{"compound": "In-Zn-O in the amorphous phase (In:Zn at. ratio 1:2)", "system": "Zn atom (bonded to 4 O at 1.88 to 1.96 Å), no defects, quench #4", "method": "LAK on r²SCAN geometries", "remark": "such values missed their lab check; a learned potential made the glass", "⁶⁷Zn C_Q [MHz]": 19.1}
{"compound": "InN", "system": "Si replacing In, q = +1, defect density 1×10²⁰ cm⁻³, without phonon-carrier scattering, orientational average", "method": "r²SCAN + T-matrix and Boltzmann transport", "remark": "this method missed its lab check on dopants that give free carriers; the defect's scattering is probably a little low", "lattice thermal conductivity κL at 200 K [W/(m K)]": 86.7, "lattice thermal conductivity κL at 400 K [W/(m K)]": 46.3, "lattice thermal conductivity κL at 600 K [W/(m K)]": 32.0}
{"compound": "NbC", "space_group": "Fm-3m", "system": "vanadium diffusion via vacancies, Nb-site substitutional–vacancy pair, vacancy also on the Nb site", "method": "r2SCAN", "remark": "this method missed its lab check", "activation energy for diffusion with a frozen-in vacancy concentration [eV]": 4.42}
{"compound": "anatase polymorph of TiO2 with 2 Y and 1 W incorporated substitutionally at Ti sites for every 16 formula units", "system": "lowest in energy of the arrangements tried, cell shape and volume relaxed, space group P1", "method": "r²SCAN+rVV10", "remark": "not checked against measurements", "effective number of nearest neighbors around W": 5.6, "maximum W displacement from the ideal position [Å]": 0.30, "average bond length dav of Y [Å]": 2.206, "minimum bond length around Y [Å]": 2.118, "effective number of nearest neighbors around Y": 5.8, "maximum Y displacement from the ideal position [Å]": 0.09}
{"compound": "Al(C2H5)3* ⟶ Al(C2H5)2* + C2H5* on Al/Rh-terminated RhAl(110) with a CH2CHCH2 areal density of 3.0 per nm²", "system": "slab cell with a surface area of 1.01 nm²", "method": "optB88-vdW//rev-vdW-DF2", "remark": "the same calculation in rev-vdW-DF2 missed its lab check on clean surfaces' barriers; the barrier may be too high, as the path starts above the reactants' lowest state; no saddle was found on the path", "maximum energy along the proposed reaction path, relative to the gas-phase reactant [eV]": -0.68, "shift in the gas-referenced energy maximum of the proposed path relative to the clean surface [eV]": 0.75}
{"compound": "clean (001) surface of GaAs in the c(4×4)β structure", "system": "neutral O atom on As's site, in-plane supercell area 1.28 nm²", "method": "HSE06-D3(BJ)//r²SCAN+rVV10", "remark": "r2SCAN+rVV10 missed its lab check; includes a rearrangement of the surface", "segregation energy to the fourth atomic layer, referenced to the eighth layer (negative if favorable) [eV]": -0.68}
{"compound": "oxygen vacancy in a TiN(001)/a-Al2O3/TiN(001) electrode stack", "system": "in a-Al2O3, 3.8 Å from the outermost atomic plane of the electrode at interface 1, coordinated by 3 Al, 8.6×10¹³ cm⁻²", "method": "HSE06", "remark": "one site in one model; includes a wider rearrangement of the stack; not checked against measurements", "energy of O uptake by the electrode from this site onto an interior N site, the N relocating towards or into the interface (negative when downhill) [eV]": 5.51}
{"compound": "gaseous CHF2O", "system": "name: difluoromethoxy radical", "method": "binary-encounter-Bethe (BEB) theory on G0W0 levels//ωB97X-D3(BJ)", "remark": "not checked against measurements", "electron impact energy at maximum σ_ion [eV]": 112}
{"compound": "the reaction (CH3)2NNH2* → N(CH3)2* + NH2* on Ru(0001) precovered with 1.3 cod per nm²", "system": "1.59 nm² cell, cod: 1,5-cyclooctadiene", "method": "rev-vdW-DF2", "remark": "this method missed its lab check on clean surfaces' barriers; the clean surface's cell may differ in width", "transition-state destabilisation relative to the clean surface, both energies referenced to the gas (positive = less stable) [eV]": 0.33}
{"compound": "clean α-Al2O3(0001)", "system": "O atom (bonded to C; one of 3 alike) of intact adsorbed dicobalt hexacarbonyl tert-butylacetylene, adsorbed at an areal density of 0.73/nm²", "method": "r²SCAN ΔSCF on r²SCAN+rVV10 geometries", "remark": "not checked against measurements; a bond of the surface opens", "initial-state part of the O 1s shift (relative to O bonded to C in gaseous CCTBA) [eV]": 0.79}
{"compound": "ferroelectric orthorhombic HfO2", "system": "pair made of Ti replacing Hf and Al replacing Hf, spin-1/2 center with charge 0 and roughly C1 symmetry", "method": "DD-PBE0 on HSE06 geometries", "remark": "a lower, rearranged state exists; the electron may be partly the host's own", "summed spin population Σρ(Al) [electrons]": -0.01, "summed spin population Σρ(Hf) [electrons]": -0.01, "summed spin population Σρ(O) [electrons]": 1.02, "summed spin population Σρ(Ti) [electrons]": -0.01}
{"compound": "the gas-phase dissociative electron attachment e⁻ + Co(vtms)(CO)2(NO) → Co(vtms)(CO)2 + NO⁻", "system": "vtms: vinyltrimethylsilane", "method": "r²SCAN-D4//ωB97X-D3(BJ)", "remark": "not checked against measurements", "0 K thermochemical limit for the reaction [eV]": 1.74}
{"compound": "a bilayer of GaSe-type Ga2SeTe (Te-Ga-Ga-Se from the bottom) on SnSe2 sliding from AbC AccA to AbC BaaB stacking", "system": "sites lettered from the bottom, anions in capitals, strained to a common lattice", "method": "optB86b-vdW", "remark": "not checked against measurements; rough, as the gap is nearly or fully closed", "electrostatic potential step change (top − bottom, in vacuum) [mV]": 9.4, "2D switchable OOP polarization (half the absolute change in dipole moment per area) [pC/m]": 0.041}
{"compound": "gas-phase abstraction ScCp2Cl + SiH3 → ScCp2 + SiH3Cl", "method": "ωB97M-V//ωB97X-D3(BJ)", "remark": "this method missed its lab check on activation energies; the saddle lies below the separated products", "H(TS) − H(separated reactants) at 298 K on the doublet (S = 1/2) surface [kJ mol⁻¹]": -26.3}
{"compound": "Pca2₁ Hf0.5Zr0.5O2 with Sr on 6.25% and Ta on 12.5% of the cation sites", "system": "0 GPa, one Hf13Zr13Ta4Sr2O64 quasirandom supercell, lowest of the unconstrained ferroelectric switching paths found, 32 formula units", "method": "r2SCAN", "remark": "not checked against measurements", "polarisation switching barrier [meV per formula unit]": 22.8}
{"compound": "beryllium- and titanium-codoped wurtzite AlN, with 12.5% and 12.5% of cation sites occupied, respectively", "system": "0 GPa, one Al36Be6Ti6N48 quasirandom supercell, lowest of the unconstrained ferroelectric switching paths found, 48 formula units", "method": "PBEsol", "remark": "not checked against measurements", "polarisation switching barrier [meV per formula unit]": 66.3}
{"compound": "gaseous CO(OH)2", "system": "name: carbonic acid", "method": "G0W0@ωB97X-D3(BJ)//ωB97X-D3(BJ)", "binding energy of occupied level 1, counted from the highest, with levels of like energy grouped [eV]": 11.8, "binding energy of occupied level 2, counted from the highest, with levels of like energy grouped [eV]": 12.5, "binding energy of occupied level 3, counted from the highest, with levels of like energy grouped [eV]": 13.5, "binding energy of occupied level 4, counted from the highest, with levels of like energy grouped [eV]": 15.1, "binding energy of occupied level 5, counted from the highest, with levels of like energy grouped [eV]": 16.7, "binding energy of occupied level 6, counted from the highest, with levels of like energy grouped [eV]": 17.2}
{"compound": "2H-WS2", "space_group": "P63/mmc", "system": "Fe on W's site", "method": "HSE06", "remark": "less sure for a partly filled d or f shell; a charge may not be stable; this method missed its lab check", "(2−/4−) CTL below the CBM [eV]": 0.12}
{"compound": "initially bare TiN(111), ending in Ti, then modified (N replaced by 3 Cl: 1.1 per nm²)", "system": "recoil ejection of Cl from the surface, kick along the outward normal to the Cl atom, which has 3 Cl-Ti bonds to the surface and is outermost, 0.93 nm² cell at 0 K", "method": "r2SCAN", "remark": "not checked against measurements", "frozen-geometry removal energy E_rem of neutral Cl [eV]": 5.03}
{"compound": "the gas-phase abstraction Cu(Me-amd) + H → Cu(CH3NC(CH3)NCH2) + H2", "system": "Me-amd: N,N'-dimethylacetamidinate", "method": "PBE0-D3(BJ)//ωB97X-D3(BJ)", "remark": "the same calculation in ωB97M-V missed its lab check on activation energies", "H(TS) − H(separated reactants) at 298 K on the doublet (S = 1/2) surface [kJ mol⁻¹]": -91.5}
{"compound": "monoclinic ZrO2", "system": "pair made of an O self-interstitial and Nb replacing Zr, charge 0, spin 1/2, about C1 symmetry, nucleus: Zr with 7 O at 2.06 to 2.30 Å, 3.13 Å from the atom with the most spin", "method": "PBEsol on HSE06 geometries", "remark": "this charge is never the stable one", "atomic spin population (Voronoi partitioning) [electrons]": -0.005}
{"compound": "the aqueous equilibrium C4H6O5 ⇌ C4H5O5⁻ + H⁺", "system": "ligand, in any protonation state: L-malate", "method": "ωB97M-V/SMD//B3LYP-D4 with no outer waters and a literature proton hydration energy", "remark": "this method missed its lab check; the method's mean absolute error on like measurements is 3.0 log units", "acid dissociation constant (pKa) at 25 °C": 3.3, "standard molar Gibbs energy of reaction at 25 °C [kJ mol⁻¹]": 18.8}
{"compound": "Pca2₁ Hf0.5Zr0.5O2 with Zn on 6.25% and W on 6.25% of the cation sites", "system": "cell and ions relaxed to zero stress, single Hf14Zr14Zn2W2O64 SQS cell", "method": "HSE06 on r²SCAN+rVV10 geometries", "remark": "not checked against measurements", "theoretical VBM–CBM gap (counting any defect levels) [eV]": 4.0}
{"compound": "gas-phase ion-pair formation e⁻ + MnCp(OH) → MnCp⁺ + OH⁻ + e⁻", "method": "CCSD(T)//ωB97X-D3(BJ)", "remark": "not checked against measurements", "0 K thermochemical limit for the reaction [eV]": 9.24}